Within rVV10, C14H24Sn2 (space group C2/m, no. 12) (remark: doubtful) is found to have a mean electron effective mass of 2.31 electron masses. Cd2MgSSe2 (space group P-3m1, no. 164) was studied in HSE12s, where its onset of strong absorption (10 per μm) equals 3.464 eV, its reflectance at 589 nm equals 23.22 %, its refractive index at 589 nm equals 2.860, its extinction coefficient at 589 nm equals 0.002, its refractive index at 193 nm equals 1.926 and its extinction coefficient at 193 nm equals 2.108. P2PbPd7 (space group I4/mmm, no. 139) (biaxially strained by +2.4% in the (001) plane, cell otherwise fixed) was studied in DFT (PBEsol) (remark: doubtful), where its density of states within about 0.2 eV of the Fermi level equals 0.474 states/eV per atom. AuO2Rb5Se (space group P4/mmm, no. 123) was studied in SCAN+rVV10, where its formation energy equals -1.23 eV per atom. Ir3Pt3W2 (space group P-6m2, no. 187) was studied in DFT (r2SCAN), where its density of states within about 0.2 eV of the Fermi level equals 0.864 states/eV per atom. FrRb2SbTe4 (space group I-42m, no. 121) was studied in hybrid DFT (HSE06), where its mean electron effective mass equals 0.56 electron masses. Within DFT (PBEsol), Al3As6Ga2In (space group P3m1, no. 156) is found to have a volume of 23.7 Å³ per atom. C14H16N2O6 (space group P-1, no. 2) (under 4 GPa) was studied in MVS (remark: doubtful), where its mean electron effective mass equals 3.59 electron masses.